## isolated Sc⁰–In⁰ atom pair, lowest electronic state found, relative to the separated-atom limit
scalar-relativistic r²SCAN results
remark: not checked against measurements
E_int at R = 0.3 Å: 6930.7 eV
E_int at R = 0.35 Å: 4667.9 eV
E_int at R = 0.4 Å: 3273.2 eV
E_int at R = 0.45 Å: 2369.2 eV
E_int at R = 0.5 Å: 1764.5 eV
E_int at R = 0.6 Å: 1014.5 eV

## reaction SnCl3(NC4H8)(g) + e⁻ → SnCl2(NC4H8)⁺(g) + Cl(g) + 2e⁻, ligand: pyrrolidino
r²SCAN-D4//ωB97X-D3(BJ) results
remark: not checked against measurements
0 K thermochemical threshold energy: 11.10 eV

## bare Rh(111) surface, surface Rh atom (bonded to 9 Rh, and to Br of the adsorbate; level with the adsorbate-free surface's top heavy atom; one of 8 alike) beside reacted SiBr4 (split into BrSi (on Rh) and 3 × Br (on Rh)), 1.01 nm⁻² coverage
PBEsol ΔSCF on r²SCAN+rVV10 geometries results
remark: its lab check passed, but had no case like this; other products may be lower
Rh 3d5/2 core-level binding energy relative to EF (calibrated against one experimental peak): 306.89 eV
ΔBE(Rh 3d5/2) vs. the substrate peak: -0.33 eV

## h-BN in P63/mmc, vacancy of N, at the measured lattice, charge 0, spin 1/2, about Cs symmetry, nucleus: N with 3 B at 1.43 to 1.46 Å, 3.78 Å from the atom with the most spin, mean of 2 alike
DD-PBE0 on HSE06 geometries results
¹⁴N isotropic hyperfine coupling constant: 3.39 MHz
axial part b of the ¹⁴N hyperfine interaction (A∥ = a_iso + 2b): 0.85 MHz
CQ(¹⁴N): 0.59 MHz
N↑ − N↓ in the atom's Voronoi cell: 0.012 electrons

## amorphous In-Ga-Zn-O (In:Ga:Zn = 1:3:2), O atom (bonded to 3 Ga; 3.22 Å from the defect) at interstitial H (charge -1; as H on metal; nearest metals In at 1.8 Å, Zn at 2.0 Å, In at 2.8 Å, Ga at 2.9 Å and Zn at 3.2 Å)
DFT (r2SCAN) results
remark: not checked against measurements; a learned potential made the glass; usually not the lowest form at this charge; without the cell's charged background, about 0.2 eV higher per unit of positive charge; with the core hole its sign may differ
ΔEB(O 1s, initial state) with respect to the pristine-film O average: 0.43 eV
initial-state chemical shift of the O 1s XPS binding energy from the same atom's defect-free value: 0.08 eV

## hydroxylated wurtzite ZnO(0001) with 5.6 bridging OH/nm², reaction O-H* + In(NMe2)3 → O-In(NMe2)2* + HNMe2 (first ligand exchange), 1.08 nm² surface cell
transition-state theory on r²SCAN+rVV10 results
remark: this method missed its lab check on barriers; the polar slab has an unscreened field; the products lie above the transition state
log10[k(100 °C)/s⁻¹], starting from the adsorbed state: 6.3
log10[k(200 °C)/s⁻¹], starting from the adsorbed state: 7.8
log10[k(300 °C)/s⁻¹], starting from the adsorbed state: 8.7
log10[k(400 °C)/s⁻¹], starting from the adsorbed state: 9.3

## gas-phase dissociative electron attachment e⁻ + AlH2(SMe) → AlH2 + SMe⁻
B2GP-PLYP-D3(BJ)//ωB97X-D3(BJ) results
remark: not checked against measurements
0 K thermochemical threshold energy: 2.13 eV

## unsupported (010) nanosheet comprising 6 cationic layers of m-ZrO2 (P21/c), under -3% biaxial strain, clean surfaces
r²SCAN+rVV10 results
remark: not checked against measurements
CN_eff (cation layer 1 from the surface, two-face average): 5.2
CN_eff (cation layer 2 from the surface, two-face average): 6.4
CN_eff (cation layer 3 from the surface, two-face average): 6.6

## monoclinic HfO2 in P21/c, Pd on Hf's site, in its lowest form at each charge
DFT (r2SCAN) results
remark: not checked against measurements
E(−1/−2) - E_VBM: 1.90 eV
pressure derivative of the (-1/-2) level position above the valence-band maximum: 10 meV/GPa
shift per unit pressure of the (-1/-2) trap depth measured from the conduction band edge, EC − ET: -4 meV/GPa

## WSi2, step along [001] on the (110) surface, C11b structure, unreconstructed, one layer high, from the vicinal (310) surface with terraces 4.5 Å wide
DFT (PBEsol) results
step relaxation energy per period (unrelaxed minus relaxed): 101 meV
number of extra broken bonds per step period relative to the terraces (3.13 Å cutoff): 6
periodicity L along the step direction: 7.82 Å
h_step: 2.27 Å

## silicon vacancy on the Sc/Si-terminated (010) face of ScSi in the CrB structure, unreconstructed, termination with the lowest surface energy
PBEsol + transition-state theory with r²SCAN vibrations results
remark: the same calculation in r2SCAN missed its lab check on pure metals' adatoms; uses lower magnetic states in which it wasn't relaxed
base-10 logarithm of the defect diffusion coefficient (cm²/s) across [001] at 300 °C: -31.0
log10 of the surface mass-transport diffusivity δD (cm³/s) at 100 °C across [001], stoichiometric crystal: -81.0
log10 of the surface mass-transport diffusivity δD (cm³/s) at 300 °C across [001], stoichiometric crystal: -55.4
log10 of the surface mass-transport diffusivity δD (cm³/s) at 400 °C across [001], stoichiometric crystal: -48.3

## copper in Fm-3m, substitutional Ti on the Cu site at the maximum of the generalized stacking fault energy (GSFE) curve for 1/2[1-10] slip on the (110) plane
RPBE on r²SCAN geometries results
remark: not checked against measurements; the reference site may not be converged
E_seg at the site nearest the fault plane, negative for binding: 0.017 eV
segregation energy at the lowest-energy site near the fault (negative = bound): -0.094 eV

## rutile-type TiO2 with 2 substitutional Bi on the Ti sublattice and 1 vacancy on the O sublattice per 12-formula-unit cell, most stable configuration found, fully relaxed, Pm symmetry, ideal rutile axes, a ≤ b
PBEsol on r²SCAN+rVV10 geometries results
remark: not checked against measurements; the rutile cell is partly reconstructed; the rutile cell can't hold a distortion that may lower it; its symmetry isn't settled
a-axis Born effective charge averaged over the O atoms: -2.85 e
average Born effective charge of O along the b axis: -2.85 e
site-averaged BEC of O along c: -3.15 e

## surface reaction Mo(NH2)I4(ads) → Mo(NH2)I3(ads) + I(ads) on the Mo/N-terminated (001) plane of β-Mo2N
rev-vdW-DF2 results
remark: this method puts whole depositions too far uphill; the program warned about an electronic state; close to its periodic image, so may depend on the cell's size
reaction energy with each species adsorbed separately: -1.31 eV

## β-Si3N4 in P63/m, As on N's site, charge +1, spin 1/2, on the N site with 3 Si at a mean 1.73 Å, about C3h symmetry, nucleus: Si with 4 N at 1.73 to 1.77 Å, 3.38 Å from the atom with the most spin, mean of 6 alike
hybrid DFT (HSE06) results
remark: this charge is never the stable one; the isotropic part lacks core polarization
smallest-magnitude principal value of the ²⁹Si hyperfine tensor: 1.63 MHz
²⁹Si hyperfine parameter A2 (principal values ordered by magnitude): 2.92 MHz
silicon-29 hyperfine interaction along the principal axis of strongest coupling: 3.15 MHz

## perovskite-type SrTiO3 in which zirconium replaces 1 of the titanium atoms in 4 formula units, (111) film at +2% biaxial strain, space group P1, pseudocubic axes a ≤ b ≤ c, single domain at 0 K and fixed strain
DFT (LDA) results
remark: the same calculation in r2SCAN+rVV10 missed its lab check; for one orientation of the dopants; seems to include a switch that may be irreversible; the cell is polar, so this may be a frozen ferroelectric's response; omits the quantum motion that keeps real SrTiO3 non-polar
out-of-plane εr between E = −1 and +1 MV/cm: 195
out-of-plane induced polarization at 1 MV/cm (stiffer sense): 17.11 μC/cm2
dielectric energy storage density under 1 MV/cm perpendicular to the film for the stiffer field sign: 5.40 J/cm³

## wurtzite GaN with Zn on 12.5% of the cation sites and Hf on 12.5% of the cation sites, stress-free, one quasi-random Ga36Zn6Hf6N48 cell, lowest unconstrained path found for polarization reversal in 48 formula units
HSE06 on r²SCAN+rVV10 geometries results
calculated band-gap energy (at the transition state): 2.44 eV

## amorphous InGaO_x (In/Ga = 3/1), O atom (bonded to 1 In and 2 Ga; 3.61 Å from the defect) at interstitial H (charge +1; as a hydroxyl; nearest metals In at 2.5 Å, In at 2.7 Å, In at 2.7 Å, In at 2.9 Å and In at 3.0 Å)
DFT (r2SCAN) results
remark: not checked against measurements; a learned potential made the glass; includes a lasting rearrangement of the glass; without the cell's charged background, about 0.2 eV higher per unit of positive charge; with the core hole its sign may differ
ΔEB(O 1s, initial state) with respect to the pristine-film O average: -0.47 eV
initial-state chemical shift of the O 1s XPS binding energy from the same atom's defect-free value: 0.18 eV

## gas-phase reaction HfI4 + SiH(NH2)3 → HfHI3 + SiI(NH2)3, second reactant: a molecular model of a hydride on nitride; surface modeled: silicon nitride
transition-state theory with Eckart tunneling on PBE0-D3(BJ)//ωB97X-D3(BJ) results
remark: not checked against measurements; in ωB97M-V at 300 °C it's limited by the products' separation, so only an upper bound; another of the model's groups binds in the highest saddle, which may lie too low; overstated, as the saddle lies below the reactants
base-10 logarithm of the limiting high-pressure rate constant k∞ in cm³ molecule⁻¹ s⁻¹ at 100 °C: -21.6
base-10 logarithm of the limiting high-pressure rate constant k∞ in cm³ molecule⁻¹ s⁻¹ at 200 °C: -18.7
base-10 logarithm of the limiting high-pressure rate constant k∞ in cm³ molecule⁻¹ s⁻¹ at 300 °C: -16.8
base-10 logarithm of the limiting high-pressure rate constant k∞ in cm³ molecule⁻¹ s⁻¹ at 400 °C: -15.8

## amorphous In-Ga-Zn oxide (In:Ga:Zn = 1:4:1), Ga atom (bonded to 5 O at 1.87 to 2.02 Å), defect-free, quenched sample 2
r²SCAN with semicore states results
remark: such values missed their lab check; a learned potential made the glass
⁷¹Ga NMR quadrupolar coupling parameter C_Q: -18.3 MHz

## NH2/NH3-terminated GaN(0001) (3:1 ratio, all surface Ga atoms capped), band of the N-H stretch of hydrogen-bonded NH3 bonded to Ga (the 3rd highest in wavenumber of 3 such; 3 modes per cell), cell area 1.0 nm²
r²SCAN+rVV10 results
remark: the slab has an unscreened polarization field
bond length averaged over the stretching bonds: 1.040 Å
k∥ (Cartesian, interatomic, along the bond): 31.9 eV/Å²
H···N H-bond distance: 1.98 Å

## the product complex of the gas-phase protolysis Co(CH2CHCH2)(CO)3 + CH3OH → Co(CH3O)(CO)3 + CH3CHCH2, singlet
ωB97M-V//ωB97X-D3(BJ) results
remark: not checked against measurements
relative enthalpy at 298 K (vs. separated reactants): 11.6 kJ mol⁻¹

## an extra Cl atom in amorphous Ti42Si8N50, in one cell, at the highest saddle of the easiest endless path, with nearby atoms Si 2.16, Ti 2.23, Si 2.37, Ti 2.43, Ti 2.54 Å away, without zero-point energy
DFT (r2SCAN) results
remark: not checked against measurements; for H in metallic glasses such barriers are mostly above the measured ones; a learned potential made the glass
Ea,perm (per atom, vs. Cl2 gas): 2.01 eV

## Pca2₁ ZrO2 with 6.25% Ti on the cation sites, (111) film with εxx = εyy = -1% in the film plane, one Zr30Ti2O64 SQS supercell, homogeneous reversal, former spacer layers carrying the polarization afterwards and former polar layers acting as spacers
r²SCAN+rVV10 results
remark: not checked against measurements
polarization switching barrier: 38.7 meV per formula unit
reaction energy of polarization switching, E_final − E_initial, without dopant rearrangement: 0.0 meV per formula unit
Ps along c (ΔP/2): 56.2 μC/cm2
out-of-plane component of the spontaneous polarization (Ps): 33.1 μC/cm2

## reaction MoH2Cp2* → MoHCp2* + H* on Si-terminated tetragonal MoSi2(112) precovered with 15.7 Si per nm², surface cell area 1.65 nm²
rev-vdW-DF2 results
remark: this method missed its lab check on clean surfaces' barriers; the barrier may be far too high, as the path may not begin at the reactant's lowest pose; the search may have missed a lower arrangement of the layer; the layer is metastable; the clean surface was searched harder than the layer; the clean surface's value is doubtful
transition-state energy relative to that on the clean surface, both referenced to the gas phase: 0.39 eV

## alpha-quartz SiO2 in P3221, Be on Si's site, charge -1, spin 1/2, about C1 symmetry, nucleus: O with 1 Si at 1.61 Å and 1 Be at 1.65 Å, with the most spin
r²SCAN on HSE06 geometries results
N↑ − N↓ in the atom's Voronoi cell: 0.477 electrons

## benzene adsorbed on bare CoSi2(111), ending in a Si-Co-Si trilayer, molecular adsorption, coverage 0.91 nm⁻²
rev-vdW-DF2 results
shortest bond length between an C atom of the adsorbate and an Co atom of the surface: 2.16 Å

## HfCl4 adsorbed on a bare RuAl(110) slab, molecular adsorption, coverage 1.00 nm⁻²
r²SCAN+rVV10 results
remark: at best metastable, as a reacted form is lower in r2SCAN+rVV10
surface deformation energy: 0.81 eV
energy cost of distorting the adsorbate from its free geometry to its adsorbed geometry: 2.77 eV
adsorbate-surface interaction energy relative to the deformed fragments: -6.17 eV
nonlocal vdW term of the adsorption energy: -0.70 eV
change in zero-point energy upon adsorption: 0.02 eV
highest-frequency harmonic mode of the adsorbate: 294 1/cm

## NiO(100), initially unterminated, after 2.9 O/nm² were exchanged for 2 Cl each, reaction O(surface) + 2 HCl(g) → 2 Cl(surface) + H2O(g), 1.38 nm² surface cell
rev-vdW-DF2//r²SCAN+rVV10 results
remark: not checked against measurements; a rebuilt layer, which a real surface needn't reach
ΔEr averaged over coverage from 0 to this value: -1.66 eV
mean ΔE_rxn from 0.7 nm⁻² up to this coverage: -1.72 eV

## polar orthorhombic (space group No. 29) HfO2 co-substituted with Al (12.5% of cation sites) and Ti (6.25% of cation sites) plus compensating O-site vacancies (3.12% of O sites), fully relaxed, one Hf26Al4Ti2O62 SQS, uniform switching through the tetragonal P4_2/nmc structure
HSE06 on r²SCAN+rVV10 geometries results
remark: the polar phase is strongly distorted; includes an atom's hop to another site; the tetragonal structure is distorted
calculated band-gap energy (at the transition state): 4.61 eV

## interstitial O2 molecule in amorphous In-Ga-Zn oxide (In:Ga:Zn = 10:1:1), charge -1, as a superoxide ion, with O bonded to In at 2.30 Å, and O bonded to In at 2.30 Å
DFT (r2SCAN) results
remark: a learned potential made the glass
distance between the two bonded oxygen atoms: 1.325 Å
highest harmonic LVM wavenumber of the defect in a rigid host: 1177 1/cm
average net Bader charge on that O: -0.40 e

## breaking of the silicon-silicon bond in Si(OH)3-SiH2OH (a molecular model of silicon) by liquid water, associative reaction in pure water with 3 more waters included explicitly
PBE0-D3(BJ)/SMD//B3LYP-D4 results
remark: this method missed its lab check
relative Gibbs energy of the post-reaction complex (25 °C, separated reactants as zero): -104.1 kJ mol⁻¹